Calculations on TaCoGe (space group P-43m) with HSE06 (remark: doubtful: it includes the strain energy of another functional's geometry) yield a heat of formation of 0.04 eV atom⁻¹.